DFT results

compound  space group  system  method  remark  vertical luminescence energy for conduction-band electron capture, initial defect charge +1 [eV]
monoclinic hafnium oxide  P2_1/c  Sn dopant on a Hf site, net spin 1 μB at charge +1 and 0 μB at charge 0  DD-r2SCAN  such values missed their lab check  4.60